We ran PET-MAD-S 1.6 (machine-learned potential) on Ag2HgGeS4 (I-4) and found that its B0 is 55 GPa.

When argutite (GeO2) is calculated with PBE, the B0 is 202 GPa. As measured, it has a bulk modulus of 250 GPa (rutile type).